Simulation summary

## (110) surface of molybdenum with a 2×1 superstructure of oxygen in threefold hollows at half-monolayer coverage, surface O atom (bonded to 3 Mo, and to Si of the adsorbate; 0.2 Å above the adsorbate-free surface's top heavy atom) beside reacted SiH2(NHtBu)2 (split into C8H21N2Si (on O) and H (on Mo)), 0.55 nm⁻² coverage
r²SCAN+rVV10 results
remark: other products may be lower
min. O-Mo bond distance: 2.11 Å
largest bond length d(O–Mo): 2.24 Å
interatomic distance of the O-Si bond (substrate to adsorbate): 1.68 Å